First-principles data

4H-silicon carbide in P6<sub>3</sub>mc, C-on-Si antisite defect adjacent to Ti substituting for Si, 4H structure, charge state 0, defect point group C1
functional: RPBE at r2SCAN's lattice
remark: the defect has a further local mode, which wasn't calculated
mean C–C distance (defect C to 3 neighbours): 1.647 Å

amorphous mixed oxide of indium, gallium and zinc in the atomic proportions 2:1:1, O atom (bonded to 3 In; 3.94 Å from the defect) at an O vacancy (charge 0; the missing O was bonded to 4 In; nearest metals In at 1.7 Å, In at 1.9 Å, In at 2.4 Å, In at 2.7 Å and In at 3.6 Å)
functional: LAK on r2SCAN geometries
remark: such values missed their lab check; a learned potential made the glass
¹⁷O quadrupolar coupling constant C_Q: -4.81 MHz

gas-phase dissociative electron attachment e⁻ + BMe(NH2)2 → B(NH2)2 + CH3⁻
functional: CCSD(T)//ωB97X-D3(BJ)
remark: not checked against measurements
thermochemical onset at 0 K: 4.40 eV

HF adsorbed on Co(0001)
functional: detailed balance with unit sticking on optB88-vdW//rev-vdW-DF2
remark: the same calculation in rev-vdW-DF2 missed its lab check on binding energies
log10(k<sub>des</sub>/s⁻¹) at 200 °C: 11.6
log10(k<sub>des</sub>/s⁻¹) at 300 °C: 11.9
log10(k<sub>des</sub>/s⁻¹) at 400 °C: 12.0